DFT results

Formula	Symmetry	Method	Result
tetragonal lithium metagallate (LiGaO₂)	I-42d, No. 122	r2SCAN meta-GGA	largest squared coupling factor of the longitudinal thickness mode 3.0 %; highest longitudinal piezoelectric charge constant 3.9 pC/N; maximum longitudinal piezoelectric stress coefficient 0.60 C m⁻²; largest transverse piezoelectric stress coefficient e31,f of a film clamped in plane 0.58 C m⁻²; maximum longitudinal piezoelectric voltage coefficient 63.9 mV m/N; highest thin-film figure of merit for energy harvesting (e31,f²/ε) 5.4 GPa
c-sodium tetrathiophosphate	-	r2SCAN+rVV10	largest squared coupling factor of the longitudinal thickness mode 29.6 %; maximum longitudinal piezoelectric stress coefficient 1.11 C m⁻²; hydrostatic piezoelectric charge coefficient 0.0 pC/N; k²_max (thickness-shear mode) 81.8 %
tetragonal MgAg₂I₄	I-42m, No. 121	r2SCAN+rVV10	largest squared coupling factor of the longitudinal thickness mode 3.8 %; highest longitudinal piezoelectric charge constant 15.8 pC/N; maximum longitudinal piezoelectric stress coefficient 0.23 C m⁻²; largest transverse piezoelectric stress coefficient e31,f of a film clamped in plane 0.23 C m⁻²; maximum longitudinal piezoelectric voltage coefficient 281.2 mV m/N; highest thin-film figure of merit for energy harvesting (e31,f²/ε) 1.0 GPa
orthorhombic CdLi₂Br₄	Pmn2₁, No. 31	r2SCAN+rVV10	largest squared coupling factor of the longitudinal thickness mode 7.4 %; highest longitudinal piezoelectric charge constant 18.6 pC/N; maximum longitudinal piezoelectric stress coefficient 0.32 C m⁻²; largest transverse piezoelectric stress coefficient e31,f of a film clamped in plane 0.30 C m⁻²; maximum longitudinal piezoelectric voltage coefficient 334.6 mV m/N; highest thin-film figure of merit for energy harvesting (e31,f²/ε) 1.7 GPa
hexagonal CsV₃O₁₂Se₂	P6₃, No. 173	r2SCAN meta-GGA	largest squared coupling factor of the longitudinal thickness mode 0.5 %; highest longitudinal piezoelectric charge constant 1.7 pC/N; maximum longitudinal piezoelectric stress coefficient 0.14 C m⁻²; largest transverse piezoelectric stress coefficient e31,f of a film clamped in plane 0.14 C m⁻²; maximum longitudinal piezoelectric voltage coefficient 27.2 mV m/N; highest thin-film figure of merit for energy harvesting (e31,f²/ε) 0.3 GPa
wurtzite beryllium monoxide	P6₃mc, No. 186	r2SCAN meta-GGA	largest squared coupling factor of the longitudinal thickness mode 0.2 %; highest longitudinal piezoelectric charge constant 0.6 pC/N; maximum longitudinal piezoelectric stress coefficient 0.26 C m⁻²; largest transverse piezoelectric stress coefficient e31,f of a film clamped in plane 0.21 C m⁻²; maximum longitudinal piezoelectric voltage coefficient 9.8 mV m/N; highest thin-film figure of merit for energy harvesting (e31,f²/ε) 0.7 GPa
hexagonal KSF	P6₃mc, No. 186	r2SCAN meta-GGA	largest squared coupling factor of the longitudinal thickness mode 0.1 %; highest longitudinal piezoelectric charge constant 0.7 pC/N; maximum longitudinal piezoelectric stress coefficient 0.04 C m⁻²; largest transverse piezoelectric stress coefficient e31,f of a film clamped in plane 0.08 C m⁻²; maximum longitudinal piezoelectric voltage coefficient 12.6 mV m/N; highest thin-film figure of merit for energy harvesting (e31,f²/ε) 0.1 GPa
BiAlO3	R3m	r2SCAN meta-GGA	largest squared coupling factor of the longitudinal thickness mode 36.1 %; highest longitudinal piezoelectric charge constant 89.8 pC/N; maximum longitudinal piezoelectric stress coefficient 5.19 C m⁻²; maximum longitudinal piezoelectric voltage coefficient 112.1 mV m/N; hydrostatic piezoelectric charge coefficient 18.5 pC/N; largest shear piezoelectric strain constant 185.4 pC/N
rhombohedral lithium thioantimonate(III) (Li₃SbS₃)	R3m, No. 160	r2SCAN meta-GGA	largest squared coupling factor of the longitudinal thickness mode 3.1 %; highest longitudinal piezoelectric charge constant 9.3 pC/N; maximum longitudinal piezoelectric stress coefficient 0.34 C m⁻²; largest transverse piezoelectric stress coefficient e31,f of a film clamped in plane 0.26 C m⁻²; maximum longitudinal piezoelectric voltage coefficient 130.9 mV m/N; highest thin-film figure of merit for energy harvesting (e31,f²/ε) 0.7 GPa
KOCN	Ima2	r2SCAN+rVV10	largest squared coupling factor of the longitudinal thickness mode 1.0 %; highest longitudinal piezoelectric charge constant 3.8 pC/N; maximum longitudinal piezoelectric stress coefficient 0.15 C m⁻²; maximum longitudinal piezoelectric voltage coefficient 88.2 mV m/N; hydrostatic piezoelectric charge coefficient 2.0 pC/N; largest shear piezoelectric strain constant 6.6 pC/N
Cs3InGe3Cl12	R3m	r2SCAN+rVV10	largest squared coupling factor of the longitudinal thickness mode 19.8 %; highest longitudinal piezoelectric charge constant 29.5 pC/N; maximum longitudinal piezoelectric stress coefficient 0.86 C m⁻²; largest transverse piezoelectric stress coefficient e31,f of a film clamped in plane 0.38 C m⁻²; maximum longitudinal piezoelectric voltage coefficient 231.2 mV m/N; highest thin-film figure of merit for energy harvesting (e31,f²/ε) 1.2 GPa
tetragonal Al₂NaKS₄	I-4, No. 82	r2SCAN+rVV10	largest squared coupling factor of the longitudinal thickness mode 8.7 %; maximum longitudinal piezoelectric stress coefficient 0.62 C m⁻²; largest transverse piezoelectric stress coefficient e31,f of a film clamped in plane 1.47 C m⁻²; highest thin-film figure of merit for energy harvesting (e31,f²/ε) 23.0 GPa; hydrostatic piezoelectric charge coefficient 0.0 pC/N; k²_max (thickness-shear mode) 36.2 %
rhombohedral lead(II) zirconate	R3m, No. 160	r2SCAN meta-GGA	largest squared coupling factor of the longitudinal thickness mode 16.8 %; highest longitudinal piezoelectric charge constant 33.5 pC/N; maximum longitudinal piezoelectric stress coefficient 3.68 C m⁻²; maximum longitudinal piezoelectric voltage coefficient 68.0 mV m/N; hydrostatic piezoelectric charge coefficient 10.4 pC/N; largest shear piezoelectric strain constant 73.0 pC/N
orthorhombic KHClF	Ima2, No. 46	r2SCAN meta-GGA	largest squared coupling factor of the longitudinal thickness mode 8.2 %; highest longitudinal piezoelectric charge constant 20.7 pC/N; maximum longitudinal piezoelectric stress coefficient 0.40 C m⁻²; largest transverse piezoelectric stress coefficient e31,f of a film clamped in plane 0.39 C m⁻²; maximum longitudinal piezoelectric voltage coefficient 322.0 mV m/N; highest thin-film figure of merit for energy harvesting (e31,f²/ε) 2.5 GPa
monoclinic WNbCsO₆	Cc, No. 9	r2SCAN meta-GGA	largest squared coupling factor of the longitudinal thickness mode 31.9 %; highest longitudinal piezoelectric charge constant 63.0 pC/N; maximum longitudinal piezoelectric stress coefficient 5.01 C m⁻²; largest transverse piezoelectric stress coefficient e31,f of a film clamped in plane 5.60 C m⁻²; maximum longitudinal piezoelectric voltage coefficient 74.8 mV m/N; highest thin-film figure of merit for energy harvesting (e31,f²/ε) 51.8 GPa
rhombohedral TaLiO₂	R3m, No. 160	r2SCAN meta-GGA	largest squared coupling factor of the longitudinal thickness mode 2.5 %; highest longitudinal piezoelectric charge constant 12.9 pC/N; maximum longitudinal piezoelectric stress coefficient 0.95 C m⁻²; largest transverse piezoelectric stress coefficient e31,f of a film clamped in plane 1.44 C m⁻²; maximum longitudinal piezoelectric voltage coefficient 92.7 mV m/N; highest thin-film figure of merit for energy harvesting (e31,f²/ε) 13.8 GPa